Computed values

an N dangling bond (backed by two Si) with added H near the interface of Si3N4 on the polar faces of Al0.25Ga0.75N, 5.3 Å into the amorphous Si3N4 from interface 1, the metal face, (0001), of Al0.25Ga0.75N against Si3N4; HSE06 (remark: one site in one model; a lower structure may be missing; a form with H as a separate proton is probably lower; not checked against measurements); binding energy of H relative to an interstitial H 5.7 Å into the amorphous Si3N4, EF at the valence-band maximum of Al0.25Ga0.75N (positive = bound): -1.92 eV